[PBEsol] Ti2GaC MAX phase, vanadium substituting for Ti, substituted fraction x = 1/16: density of states within about 0.4 eV of the Fermi level = 0.377 states/eV per atom
[HSE06] Sc3NiGa2Al3 [P31m, trigonal], Hg_Ga, substituted fraction x = 1/6: density of states within about 0.4 eV of the Fermi level = 0.240 states/eV per atom